| Crystal | Case | Theory | Remark | Result |
|---|---|---|---|---|
| Ag lattice-matched in-plane to an W(100) substrate | film thickness 1 ML | r2SCAN+rVV10 | the slab's magnetism may be an artefact | E_vac − E_F 4.42 eV; nearest-neighbor distance from the first layer to substrate W 2.89 Å; average Bader charge of the first-layer atoms -0.27 e; unsigned Hirshfeld spin moment per atom in the outermost layer 0.03 μ_B; d-band center of the top layer relative to the Fermi level -4.36 eV |
| amorphous SiO2 | reaction Si-O + H2S → Si-SH + H-O of one molecule with one Si-O bond, at one 1.64 Å bond picked for a low product, with the attacked Si bonded to 4 O, and the leaving O to 2 Si at an angle of 128° to the bond | rev-vdW-DF2 on r2SCAN+rVV10 geometries | barely checked against measurements; a learned potential made the glass; probably about 0.2 eV too low, to judge by coupled cluster on molecules | barrier height ΔE‡ relative to the infinitely separated molecule and glass 0.98 eV; reaction barrier measured from the molecule's most stable state beside the bond 1.28 eV |
| the gas-phase ligand exchange Pt(CH3)3Cp + AlH3 → PtH(CH3)3 + AlH2Cp | - | ωB97X-D3(BJ) | - | singlet TS entropy with respect to the isolated reactants (step 1 of 2, 298 K, 1 bar) -169.7 J/(mol K); zero-point energy contribution to the transition-state enthalpy relative to the separated reactants (singlet pathway, step 1 of 2) 8.9 kJ/mol |
| (111) surface of copper, initially bare, with 1.5 fluorine atoms added per square nanometer | recoil ejection of F from the surface, PKA: outermost F with 3 F–Cu bonds to the surface, E_PKA = 4.365 eV, direction: outward normal, cell: 0.66 nm², temperature: 0 K, one trajectory | r2SCAN molecular dynamics | may be off, as the trajectory didn't conserve energy well; the fragment may still share charge with the slab where its flight was stopped | outward z-displacement of F at time 8.25 fs 0.53 Å; outward z-displacement of F at time 17.72 fs 1.07 Å; outward z-displacement of F at time 27.1 fs 1.51 Å; outward z-displacement of F at time 40.57 fs 2.04 Å |
| bare Ru(0001) | band of the twist of NH2 bonded to N and Ru (mixed with the rock of NH2 bonded to N and Ru; one mode per cell) at the reacting site after the step N2H4 → NHNH2* + H* (N2H4 dissociates at a bond to H), 1.0 nm² cell | GGA-PBEsol | not checked against measurements; the product may have lower forms | out-of-plane IR intensity per cell 0.0 km/mol |
| reaction TaCp(CO)4* → TaCp(CO)3* + CO* on Al-terminated Al3Ta(110) precovered with 17.2 Al per nm² | lateral cell area: 1.86 nm² | harmonic transition-state theory on RPBE//rev-vdW-DF2 | may be too fast, as any rise to the separated fragments isn't counted | log10 of the fraction of gas-phase collisions with the surface that lead to reaction at 300 °C -21.2 |
| the reaction Ni(iPr-dad)2(g) + 3 SiH2I2(g) → NiSi2(s) + 2 CH3CN(g) + SiI2(g) + 5 C2H2(g) + 2 HCN(g) + 8 H2(g) + 4 HI(g) | iPr-dad: 1,4-diisopropyl-1,4-diazabutadiene | r2SCAN+rVV10//rev-vdW-DF2 | this method missed its lab check, putting depositions too far uphill | ΔE_elec of reaction 24.47 eV; ΔG at 200 °C with each gas at 1 bar 9.35 eV; ΔG at 300 °C with each gas at 1 bar 6.74 eV; ΔG at 400 °C with each gas at 1 bar 4.09 eV |
| the gas-phase dissociative ionization e⁻ + Al(acac)2 → Al(acac)⁺ + acac + 2 e⁻ | acac: acetylacetonato | ωB97M-V//ωB97X-D3(BJ) | not checked against measurements | thermochemical onset at 0 K 11.50 eV |
| monoclinic (P21/c) Hf0.5Zr0.5O2 with Al on 12.5% of the cation sites, Ce on 6.25% of the cation sites and compensating vacancies on 3.12% of the O sites | stress-free, one quasi-random Hf13Zr13Al4Ce2O62 cell | r2SCAN+rVV10 | - | Al effective coordination number 5.1; mean bond length around Al 1.893 Å; Hf effective coordination number 6.4; mean bond length around Hf 2.113 Å; Zr effective coordination number 6.5; mean bond length around Zr 2.128 Å |
| wurtzite AlN alloyed with Sr and Zr at 12.5% and 12.5% of the cation sites, respectively | relaxed lattice parameters and positions (zero stress), one Al36Sr6Zr6N48 SQS, no configurational averaging | r2SCAN+rVV10 | - | mean q_B(Al) 2.48 e; mean q_B(Zr) 2.27 e; mean q_B(Sr) 1.41 e; mean q_B(N) -2.32 e |
| gas-phase electron-impact dissociative ionization e + TiOI → TiO⁺ + I + 2e | - | CCSD(T)//ωB97X-D3(BJ) | not checked against measurements; some of this molecule's thresholds have a large triples correction | thermochemical onset at 0 K 10.12 eV |
| InGaZnO4 in the amorphous state | O atom (bonded to 2 In and 2 Zn; 3.41 Å from the defect) at interstitial H (charge -1; as a hydroxyl; nearest metals Zn at 2.3 Å, Ga at 2.4 Å, Zn at 2.6 Å, Ga at 2.7 Å and Zn at 2.7 Å) | r²SCAN | such values missed their lab check; a learned potential made the glass; the structure isn't a minimum in HSE06; it may ionize in a larger cell; metals trap two of the electrons, and in HSE06 such forms are almost never as stable as charge +1; includes a lasting rearrangement of the glass | C_Q(¹⁷O) 1.75 MHz; quadrupole asymmetry parameter η 0.44 |